Calculated properties

Q: What does RPBE give for fluorine diffusion along the Σ9 (221)[11̄0] symmetric tilt grain boundary in bcc W (remark: the same calculation in r2SCAN missed its lab check; may depend on the cell's width)?
A: The relative energy of the substitutional F–vacancy pair on W sites, referenced to the most stable F state there is 0.57 eV and the interstitial fluorine energy relative to the most stable fluorine state there is 0.36 eV.